rev-vdW-DF2 predicts that rhombohedral HfZr₂S₃Se₃ (R3) has a hole mass (harmonic mean over directions) of 0.291 m_e.

r2SCAN+D3(BJ) gives triclinic ICl₃ (P1̄) (P = 1 GPa) a hole mass (harmonic mean over directions) of 1.988 m_e.